Calculated properties

Ru7Co (space group Fm-3m, No. 225) was studied in LDA, where its DOS within ~0.2 eV of EF equals 0.954 states/eV per atom.

VSiO2 (space group R-3m, No. 166) was studied in r2SCAN+SOC, where its DOS within ~0.2 eV of EF equals 0.617 states/eV per atom.

La3In2 (space group Immm) (-3.6% biaxial strain in the (010) plane) was studied in HSEsol+SOC, where its DOS within ~0.2 eV of EF equals 0.583 states/eV per atom, its strain energy Es equals 21.79 meV per atom and its mean in-plane stress σ∥ (positive = tensile) equals -3.244 GPa.

1T-TaSe2 (space group P-3m1) (+1.6% uniaxial strain along [11-20], other dimensions held) was studied in HSE06+D3(BJ), where its DOS within ~0.2 eV of EF equals 0.398 states/eV per atom, its Fermi-surface average of vF equals 6.737 10⁵ m/s, its strain energy Es equals 2.830 meV per atom and its uniaxial tensile stress (negative in compression) equals 2.759 GPa.

TaSnTiSe6 (space group P3m1, No. 156) was studied in HSE06+D3(BJ), where its DOS within ~0.2 eV of EF equals 0.247 states/eV per atom, its G_Hill equals 32.78 GPa, its isotropic Young's modulus in the Voigt–Reuss–Hill (VRH) scheme equals 80.30 GPa, its elastic stiffness constant C11 equals 142.2 GPa, its elastic stiffness constant C12 equals 33.91 GPa and its elastic stiffness constant C13 equals 16.07 GPa.

Within GGA-PBEsol, PtPd5GeSi2 (space group Amm2) is found to have a DOS within ~0.2 eV of EF of 0.193 states/eV per atom, a G_Hill of 51.93 GPa, an isotropic Young's modulus in the Voigt–Reuss–Hill (VRH) scheme of 143.2 GPa, a Poisson's ratio νH in the Hill approximation of 0.379, a longitudinal wave speed cL in a polycrystal of 4.909 km/s and a transverse sound velocity vt of the polycrystalline aggregate of 2.171 km/s.

Within HSE, ZnAgAu2Ti2Mg2 (space group P-4m2, No. 115) is found to have a DOS within ~0.2 eV of EF of 0.303 states/eV per atom.

K2AuBr2Cl2 (space group Cmmm) (-1% biaxial strain in the (001) plane) was studied in GGA-PBEsol, where its DOS within ~0.2 eV of EF equals 0.405 states/eV per atom, its strain energy Es equals 0.526 meV per atom and its mean in-plane stress σ∥ (positive = tensile) equals -0.332 GPa.

AlGeTe2 (space group R-3m) (on the lattice of InGeTe2) was studied in HSE, where its DOS within ~0.2 eV of EF equals 0.350 states/eV per atom and its Fermi-surface average of vF equals 8.322 10⁵ m/s.

Within SG4, InZnSr4 (space group P4/mmm, No. 123) is found to have a DOS within ~0.2 eV of EF of 0.782 states/eV per atom.

CaYS2 (space group R-3m) was studied in OFR2, where its DOS within ~0.2 eV of EF equals 0.336 states/eV per atom and its Fermi-surface average of vF equals 6.607 10⁵ m/s.

ZnPd2Ba (space group R-3m, No. 166) was studied in GGA-PBEsol, where its DOS within ~0.2 eV of EF equals 0.382 states/eV per atom, its Fermi-surface average of vF equals 6.463 10⁵ m/s, its G_Hill equals 24.55 GPa, its isotropic Young's modulus in the Voigt–Reuss–Hill (VRH) scheme equals 63.92 GPa, its elastic stiffness constant C11 equals 111.3 GPa and its elastic stiffness constant C12 equals 35.92 GPa.

Within LDA (VWN), InAuAg2 (space group P4/mmm, No. 123) is found to have a DOS within ~0.2 eV of EF of 0.286 states/eV per atom and a Fermi-surface average of vF of 11.74 10⁵ m/s.

AuPt6As (space group Fm-3m, No. 225) was studied in LDA, where its DOS within ~0.2 eV of EF equals 0.968 states/eV per atom.

Within HSE, WFr2OCl5 (space group I4mm, No. 107) ((001) in-plane biaxial strain of +3%) (remark: doubtful: the average over energy may be far from the value at the Fermi level itself, and can even change the other way) is found to have a DOS within ~0.2 eV of EF of 0.548 states/eV per atom.

Within WC, Heusler Co2MnTi (space group Fm-3m) is found to have a DOS within ~0.2 eV of EF of 0.526 states/eV per atom, a Fermi-surface average of vF of 2.964 10⁵ m/s, a DOS spin polarization near EF of 61.05 % and a max. atomic spin moment ms of 3.032 μ_B.

In2P3N5 (space group I-4m2, No. 119) (under 2 GPa) was studied in r²SCAN, where its DOS within ~0.2 eV of EF equals 0.267 states/eV per atom.

Zn4Ca (space group I4/mmm, No. 139) (same cell size and shape as CaAl4) was studied in WC, where its DOS within ~0.2 eV of EF equals 0.540 states/eV per atom.

Within TM, AlHf2B6 (space group P6/mmm, No. 191) is found to have a DOS within ~0.2 eV of EF of 0.137 states/eV per atom.

NaCl-type HgS was studied in r2SCAN-L, where its DOS within ~0.2 eV of EF equals 0.471 states/eV per atom and its Fermi-surface average of vF equals 4.799 10⁵ m/s.

TaSi4GeC4 (space group Cm) was studied in LDA, where its DOS within ~0.2 eV of EF equals 0.281 states/eV per atom.

Within LDA, InAg3Sr2 (space group Cm, No. 8) is found to have a DOS within ~0.2 eV of EF of 0.600 states/eV per atom.

Within LDA, Ba2ScSnO6 (space group Fm-3m) is found to have a DOS within ~0.2 eV of EF of 0.791 states/eV per atom, a G_Hill of 75.66 GPa, an isotropic Young's modulus in the Voigt–Reuss–Hill (VRH) scheme of 194.6 GPa, an elastic stiffness constant C11 of 282.6 GPa, an elastic stiffness constant C12 of 86.01 GPa and an elastic stiffness constant C44 of 63.44 GPa.

1T-PdTe2 was studied in rVV10, where its DOS within ~0.2 eV of EF equals 0.510 states/eV per atom and its Fermi-surface average of vF equals 6.432 10⁵ m/s.